DFT results

Formula, Space group, System, Functional, Remark, Directional harmonic mean hole mass ⟨1/m_h*⟩⁻¹ [m_e]
ZnWO4, P2/c, -1% biaxial strain in the (010) plane, r²SCAN, doubtful, 1.067